First-principles data

Cu$_3$Sr$_2$LiSe$_4$ (Pm, No. 6) by r²SCAN+rVV10 -> net spin moment 0.00 μ_B/atom
Ti$_5$Y$_2$N$_8$ (P$\bar{1}$, No. 2) by r2SCAN meta-GGA -> net spin moment 0.00 μ_B/atom
GaLa$_3$ (Pm$\bar{3}$m, No. 221) by DFT (PBE) -> net spin moment 0.00 μ_B/atom
ZnRaOSe (Cmcm, No. 63) by r2SCAN meta-GGA -> net spin moment 0.00 μ_B/atom
MgCs$_3$H$_5$ (I4/mcm, No. 140) by r2SCAN meta-GGA -> net spin moment 0.00 μ_B/atom
ruthenium monohydride (RuH) (Fm$\bar{3}$m, No. 225) by r²SCAN+rVV10 -> net spin moment 0.00 μ_B/atom
Ir$_2$PaK (Fm$\bar{3}$m, No. 225) by r2SCAN meta-GGA -> net spin moment 0.00 μ_B/atom
ZrSi2 (Cmcm) by r2SCAN meta-GGA -> net spin moment 0.00 μ_B/atom
sodium trititanate (Na$_2$Ti$_3$O$_7$) (P2$_1$/m, No. 11) by r2SCAN meta-GGA -> net spin moment 0.00 μ_B/atom
Zr$_3$Ca$_2$N$_4$ (R$\bar{3}$m, No. 166) by r2SCAN meta-GGA -> net spin moment 0.00 μ_B/atom
Ir$_8$Lu$_7$La (P4/mmm, No. 123) by r2SCAN meta-GGA -> net spin moment 0.00 μ_B/atom
ordered Rb$_{0.25}$K$_{0.75}$O (C2, No. 5) by r²SCAN+rVV10 -> net spin moment 0.00 μ_B/atom
YCI (C2/m, No. 12) by r²SCAN+rVV10 -> net spin moment 0.00 μ_B/atom
cesium antimony bromide (Cs$_3$Sb$_2$Br$_9$) (P$\bar{3}$m1, No. 164) by r²SCAN+rVV10 -> net spin moment 0.00 μ_B/atom
Cu$_3$I$_2$Cl (Cc, No. 9) by r²SCAN+rVV10 -> net spin moment 0.00 μ_B/atom
InTh$_2$As (P4/mmm, No. 123) by r2SCAN meta-GGA -> net spin moment 0.00 μ_B/atom
In$_2$BaO$_4$ (Pnma, No. 62) by r²SCAN+rVV10 -> net spin moment 0.00 μ_B/atom
TaCu$_3$Te$_2$Se$_2$ (Cmm2, No. 35) by r²SCAN+D4 -> net spin moment 0.00 μ_B/atom
CdNa$_2$Cl$_4$ (Pbam, No. 55) by r²SCAN+rVV10 -> net spin moment 0.00 μ_B/atom
Mo$_2$BaAs$_2$ (Immm, No. 71) by r2SCAN meta-GGA -> net spin moment 0.00 μ_B/atom
B2 LiMg (Pm-3m) by r2SCAN meta-GGA -> net spin moment 0.00 μ_B/atom
Al5Ge2O4(AsO4)5 (P1) by r2SCAN meta-GGA -> net spin moment 0.00 μ_B/atom
LaInF6 (P21/m) by r²SCAN+rVV10 -> net spin moment 0.00 μ_B/atom
orthorhombic calcium zirconate (Pnma, No. 62) by r2SCAN meta-GGA -> net spin moment 0.00 μ_B/atom